| Compound | Symmetry | Case | Functional | Remark | Result |
|---|---|---|---|---|---|
| hexagonal MoNi7 | P-6m2, #187 | (0001) plane strained biaxially by -1% | PBEsol | - | density of states within about 0.2 eV of the Fermi energy 1.142 states/eV per atom; E_strained − E_unstrained 3.460 meV atom⁻¹; average in-plane stress (σxx + σyy)/2 (tensile > 0) -4.905 GPa |
| monoclinic HgSnS | P2_1/m, #11 | - | PBEsol | - | formation energy from the elements -0.25 eV per atom |
| orthorhombic Ga4AlSb2As3 | Imm2, #44 | - | r2SCAN | - | formation energy from the elements -0.35 eV per atom |
| monoclinic HfZr2S3Se3 | Cm, #8 | biaxially strained by +1.6% in the (001) plane, cell otherwise fixed | r2SCAN+D3(BJ) | doubtful | CBM effective mass 0.71 m_e |